r²SCAN run on Na2SrI4 (space group #12) finished: static k value = 6.2
GGA-PBEsol run on MgGaAlSeS2Te (space group #1), under biaxial strain of -1.6% in the (001) plane finished: static k value = 9.3
GGA-PBEsol run on CsInS2 (space group I4/mcm) finished: static k value = 8.3
r²SCAN run on Al2WO6 (space group #162), under biaxial strain of -2.4% in the (0001) plane finished: static k value = 21.3
GGA-PBEsol run on SrGa2Se4 (space group I422) finished: static k value = 11.9
r²SCAN run on Na2HgCl4 (disodium tetrachloromercurate) (space group #65) finished: static k value = 6.5
GGA-PBEsol run on ScMoN3 (space group #26) (remark: doubtful) finished: static k value = 37.8
r²SCAN run on BaCa2Bi2 (space group #164) finished: static k value = 13.5
GGA-PBEsol run on LiTlS (space group #156), shear strain of +1.12% between the [0001] and [1-100] directions finished: static k value = 15.4
GGA-PBEsol run on SrGeP2 (space group #122) (remark: doubtful) finished: static k value = 19.7
GGA-PBEsol run on CsH2N (space group #8) finished: static k value = 24.7
r²SCAN run on MgMoN2 (space group #194), shear strain of +2.25% between the [0001] and [11-20] directions finished: static k value = 15.3